First-principles data

formula & space group & system & method & remark & result \\
\hline
trigonal Sc$_{2}$In$_{3}$Ga$_{3}$N$_{8}$ & P3m1, trigonal & V$_\text{In}^{×}$ (site 1 of 3), 48 atoms/cell & r2SCAN & - & theoretical occupied-unoccupied gap 0.194 eV \\
monoclinic Ca2LaRuO6 (calcium lanthanum ruthenium oxide) & Pc & Cl_O (site 4 of 6), 1 in 24 & HSE06 & not the ground state & theoretical occupied-unoccupied gap 1.215 eV; total magnetization of the cell 11 Bohr magnetons; maximum site-projected spin moment 1.889 Bohr magnetons \\